Calculated properties

## CsNaCeBr$_6$ (#163)
r2SCAN+rVV10 results
absolute value of eQV_zz/h at the sodium nucleus: 0.052 MHz
highest Na NQR frequency: 0.026 MHz
EFG V$_{zz}$ (Ce): -2.09 ×10²¹ V/m²
η$_Q$(Ce): 0.00
EFG V$_{zz}$ (Br): 8.60 ×10²¹ V/m²
η$_Q$(Br): 0.25

## MgPd$_3$As (#12)
r2SCAN results
formation enthalpy: -0.54 eV per atom

## La2Au4Al3 (Cmce)
r2SCAN results
spectral width of the hyperbolic regime: 0.00 eV
mean imaginary dielectric constant ε₂ due to interband transitions at wavelengths of 800 to 2500 nm: 55

## NaSrVO$_4$ (#14)
r2SCAN results
absolute value of eQV_zz/h at the strontium nucleus: 30.2 MHz
highest Sr NQR frequency: 4.87 MHz
EFG V$_{zz}$ (V): -1.94 ×10²¹ V/m²
η$_Q$(V): 0.23
absolute value of eQV_zz/h at the vanadium nucleus: 2.44 MHz
highest V NQR frequency: 0.519 MHz

## TlCuMn$_2$Cl$_6$ (#15)
r2SCAN+U+rVV10 results
shortest Cu–Cl distance: 2.29 Å
shortest Mn–Cl distance: 2.34 Å
shortest Tl–Cl distance: 3.12 Å

## Ta$_5$Ge$_3$B (#193)
r2SCAN results
computed E$_{gap}$: 0.00 eV

## Ca$_2$MnIr$_4$Ga$_3$ (#115)
r2SCAN results
Ga 4p orbital occupancy per atom: 2.4
E$_F$-referenced center of mass of the occupied Ga 4p partial DOS: -3.26 eV

## Fe(SeO$_3$)F (#14)
r2SCAN+U results
mean-field ordering temperature: 100 K
Curie–Weiss θ: -153 K
magnon bandwidth: 12 meV
maximum magnon velocity: 6.3 km/s